1. C7H6ClNS (P-1): r²SCAN+rVV10 shortest H–N bond length 1.01 Å, shortest C–H bond length 1.08 Å, shortest C–N bond length 1.32 Å, C–C nearest-neighbor distance 1.38 Å, shortest C–S bond length 1.68 Å, shortest C–Cl bond length 1.74 Å
2. FrSc5S8 (francium scandium sulfide) (C2/m): DFT (r2SCAN) ΔHf -2.16 eV per atom
3. FeCaO2I (C2/m): r²SCAN+U energy above hull (E_hull) 28 meV/atom, crystallographic density Dx 3.98 g/cm^3, spin-orbit-corrected formation energy per atom -2.061 eV per atom
4. Pd5SnP (palladium tin phosphide) (P4/mmm): DFT (r2SCAN) average QTAIM charge of Pd -0.17 e, average QTAIM charge of Sn 0.81 e, average QTAIM charge of P 0.03 e
5. CuZn2WO6 (copper zinc tungsten oxide) (P2_1/c): r²SCAN+U energy above hull (E_hull) 95 meV/atom, crystallographic density Dx 7.45 g/cm^3
6. YNbCo2Sb2 (yttrium niobium cobalt antimonide) (Pmn2_1): DFT (r2SCAN) shortest Nb–Co bond length 2.34 Å, shortest Co–Sb bond length 2.51 Å, shortest Y–Co bond length 2.72 Å
7. CaZn (Cmcm): DFT (r2SCAN) compression modulus 35 GPa
8. ScCuBaSeS2 (Cmcm): DFT (r2SCAN) principal component of the electric field gradient at the barium site -3.78 ×10²¹ V/m², barium electric field gradient (EFG) asymmetry parameter 0.16, modulus of the barium nuclear quadrupole coupling e²Qq/h 21.6 MHz, maximum barium nuclear quadrupole resonance (NQR) frequency 10.8 MHz, principal component of the electric field gradient at the copper site -1.61 ×10²¹ V/m², copper electric field gradient (EFG) asymmetry parameter 1